compound	symmetry	case	functional	remark	result
intermetallic PtAl2	Fm-3m	Ni-on-Al substitution	PBEsol on r2SCAN geometries	not checked against measurements	solution energy of Ni relative to bulk Ni and bulk Al 1.44 eV
titanium silicide Ti5Si3	P6_3/mcm	Bi-on-Si substitution, element-rich limits at μi = μi(pure element) or where a vacancy formation energy reaches zero, other compounds neglected	RPBE on r2SCAN geometries	not checked against measurements	solution energy of Bi under Ti-rich conditions, relative to bulk Bi 0.36 eV; solution energy of Bi under Si-rich conditions, relative to bulk Bi 2.36 eV
single interstitial Au atom in a-Ru70Ta30	-	relaxed from the largest voids, site-averaged	r2SCAN meta-GGA	not checked against measurements; a learned potential made the glass	insertion energy relative to bulk Au 0.57 eV; E_sol at the TS of the minimum-barrier hop (vs. bulk Au) 2.53 eV
single interstitial Ag atom in a-Si4O5N2	-	defect charge 0, energetically preferred site of each cell, arithmetic mean over cells	r2SCAN+rVV10 on r2SCAN geometries	not checked against measurements; a learned potential made the glass; charge or spin leaves the guest in some cells	insertion energy relative to bulk Ag 1.62 eV; solution energy relative to a free Ag atom -1.55 eV
nickel silicide Ni2Si	Pnma	Zr-on-Ni substitution, lowest of the nonequivalent sites, elemental-reference or zero-vacancy-energy bounds for the rich limits, equilibrium with other compounds disregarded	r2SCAN meta-GGA	not checked against measurements	solution energy of Zr under Ni-rich conditions, relative to bulk Zr 1.02 eV; solution energy of Zr under Si-rich conditions, relative to bulk Zr 0.23 eV
molybdenum carbide MoC	P-6m2	Ta-on-Mo substitution, element-rich limits at μi = μi(pure element) or where a vacancy formation energy reaches zero, other compounds neglected	r2SCAN meta-GGA	not checked against measurements	solution energy of Ta under Mo-rich conditions, relative to bulk Ta -0.27 eV; solution energy of Ta under C-rich conditions, relative to bulk Ta -0.70 eV
tungsten nitride WN	Pm-3m	Bi-on-N substitution	optB86b-vdW on r2SCAN geometries	not checked against measurements	dissolution energy of Bi with bulk Bi and N2 as reference states 9.43 eV
molybdenum nitride MoN	Pnma	Ga-on-Mo substitution	r2SCAN meta-GGA	not checked against measurements; the perfect host can distort, which makes this less sure	solution energy of Ga relative to bulk Ga and bulk Mo 1.99 eV
single interstitial Ta atom in a-Ru72B28	-	relaxed from the largest voids, site-averaged	RPBE on r2SCAN geometries	not checked against measurements; a learned potential made the glass	insertion energy relative to bulk Ta -0.28 eV
vanadium nitride VN	P-6m2	Zn interstitial	r2SCAN meta-GGA	not checked against measurements; a structure wasn't relaxed in its final electronic state	heat of solution of Zn from bulk zinc 9.81 eV
tantalum carbide TaC	Fm-3m	Cd-on-C substitution	PBEsol on r2SCAN geometries	not checked against measurements	dissolution energy of Cd with bulk Cd and diamond as reference states 7.20 eV